First-principles data

r²SCAN gives InAl$_2$F$_9$ in P321 (at 600 K) a frequency below which heat is carried in 100 nm grains (50%) of 77 cm-1 and a frequency below which heat is carried in 100 nm grains (90%) of 391 cm-1.
r²SCAN predicts that GdRuO4 in P-1 (at 300 K) has a frequency below which heat is carried in 100 nm grains (50%) of 70 cm-1 and a frequency below which heat is carried in 100 nm grains (90%) of 238 cm-1.
r²SCAN predicts that Ag$_2$Mn$_2$AlS$_6$ in C2/m (at 300 K) has a frequency below which heat is carried in 100 nm grains (50%) of 130 cm-1 and a frequency below which heat is carried in 100 nm grains (90%) of 256 cm-1.
r2SCAN+rVV10 gives Sr$_6$N$_2$Te$_3$ in I4/mmm (at 600 K) a frequency below which heat is carried in 100 nm grains (50%) of 64 cm-1 and a frequency below which heat is carried in 100 nm grains (90%) of 324 cm-1.
r2SCAN+rVV10 gives Sr$_2$CaAs$_2$ in Ibam (at 300 K) a frequency below which heat is carried in 100 nm grains (50%) of 80 cm-1 and a frequency below which heat is carried in 100 nm grains (90%) of 212 cm-1.
r2SCAN+rVV10 predicts that ordered Ba$_{0.2}$Sr$_{0.8}$S in Immm (at 300 K) has a frequency below which heat is carried in 100 nm grains (50%) of 78 cm-1 and a frequency below which heat is carried in 100 nm grains (90%) of 142 cm-1.
r2SCAN+rVV10 predicts that LaSeCl in Pnma (at 300 K) has a frequency below which heat is carried in 100 nm grains (50%) of 63 cm-1 and a frequency below which heat is carried in 100 nm grains (90%) of 129 cm-1.
r²SCAN predicts that BeGaAlSe4 in I-4 (at 600 K) has a frequency below which heat is carried in 100 nm grains (50%) of 60 cm-1 and a frequency below which heat is carried in 100 nm grains (90%) of 123 cm-1.
r2SCAN+rVV10 gives tetragonal CsAuCl$_3$ perovskite in I4/mmm (at 300 K) a frequency below which heat is carried in 100 nm grains (50%) of 33 cm-1 and a frequency below which heat is carried in 100 nm grains (90%) of 98 cm-1.
r²SCAN gives InAsO$_4$ in Pnma (at 600 K) a frequency below which heat is carried in 100 nm grains (50%) of 62 cm-1 and a frequency below which heat is carried in 100 nm grains (90%) of 192 cm-1.
r2SCAN+U predicts that Zn$_2$MnO$_4$ in P4$_3$22 (at 600 K) has a frequency below which heat is carried in 100 nm grains (50%) of 67 cm-1 and a frequency below which heat is carried in 100 nm grains (90%) of 153 cm-1.
r²SCAN gives AgCrSnS$_4$ in Imma (at 300 K) a frequency below which heat is carried in 100 nm grains (50%) of 52 cm-1 and a frequency below which heat is carried in 100 nm grains (90%) of 207 cm-1.
r²SCAN predicts that Ca$_3$ScRhO$_6$ in R$\bar{3}$c (at 300 K) has a frequency below which heat is carried in 100 nm grains (50%) of 108 cm-1 and a frequency below which heat is carried in 100 nm grains (90%) of 301 cm-1.
r²SCAN predicts that β-MoB (at 300 K) has a frequency below which heat is carried in 100 nm grains (50%) of 157 cm-1 and a frequency below which heat is carried in 100 nm grains (90%) of 208 cm-1.
r²SCAN predicts that ThWO$_4$(TeO$_3$) in P2$_1$/c (at 600 K) has a frequency below which heat is carried in 100 nm grains (50%) of 71 cm-1 and a frequency below which heat is carried in 100 nm grains (90%) of 499 cm-1.
r²SCAN predicts that La$_2$O$_2$(SeO$_4$) in C2/c (at 600 K) has a frequency below which heat is carried in 100 nm grains (50%) of 71 cm-1 and a frequency below which heat is carried in 100 nm grains (90%) of 323 cm-1.
r²SCAN predicts that CuPtWO$_6$ in Pc (at 300 K) has a frequency below which heat is carried in 100 nm grains (50%) of 84 cm-1 and a frequency below which heat is carried in 100 nm grains (90%) of 194 cm-1.
r2SCAN+U predicts that Zn$_2$Fe$_3$RhO$_8$ in R$\bar{3}$m (at 600 K) has a frequency below which heat is carried in 100 nm grains (50%) of 86 cm-1 and a frequency below which heat is carried in 100 nm grains (90%) of 235 cm-1.
r2SCAN+U gives Zn$_2$Ni$_3$O$_8$ in P6$_3$mc (at 600 K) a frequency below which heat is carried in 100 nm grains (50%) of 86 cm-1 and a frequency below which heat is carried in 100 nm grains (90%) of 353 cm-1.
r2SCAN+rVV10 gives MgSnAsP in I2$_1$2$_1$2$_1$ (at 600 K) a frequency below which heat is carried in 100 nm grains (50%) of 50 cm-1 and a frequency below which heat is carried in 100 nm grains (90%) of 137 cm-1.
r²SCAN predicts that Ho$_2$ZnS$_4$ in Pnma (at 300 K) has a frequency below which heat is carried in 100 nm grains (50%) of 43 cm-1 and a frequency below which heat is carried in 100 nm grains (90%) of 102 cm-1.
r2SCAN+rVV10 gives Al2TeS2 in I41md (at 600 K) a frequency below which heat is carried in 100 nm grains (50%) of 52 cm-1 and a frequency below which heat is carried in 100 nm grains (90%) of 196 cm-1.
r²SCAN gives Na$_4$Al$_3$Ge$_3$O$_{12}$Br in P$\bar{4}$3n (at 300 K) a frequency below which heat is carried in 100 nm grains (50%) of 52 cm-1 and a frequency below which heat is carried in 100 nm grains (90%) of 154 cm-1.
r2SCAN+U gives MgFeCrO$_4$ in Imma (at 300 K) a frequency below which heat is carried in 100 nm grains (50%) of 114 cm-1 and a frequency below which heat is carried in 100 nm grains (90%) of 294 cm-1.